DFT results

[PBEsol on rescaled r2SCAN geometries] one additional H atom incorporated in an amorphous Mo2C matrix, avg. over cells, lowest-energy site occupancy 1/2, equilibrium with H2 (ideal gas) (remark: not checked against measurements; a learned potential made the glass): common logarithm of the gas pressure p (bar) at 25 °C = -3.3, common logarithm of the gas pressure p (bar) at 100 °C = -1.3, common logarithm of the gas pressure p (bar) at 400 °C = 2.4
[r2SCAN meta-GGA] one additional H atom incorporated in an amorphous Ir45Ta55 matrix, avg. over cells, lowest-energy site occupancy 1/2, equilibrium with H2 (ideal gas) (remark: this method missed its lab check on diffusion barriers; a learned potential made the glass): common logarithm of the gas pressure p (bar) at 25 °C = -6.7, common logarithm of the gas pressure p (bar) at 100 °C = -4.0, common logarithm of the gas pressure p (bar) at 400 °C = 1.0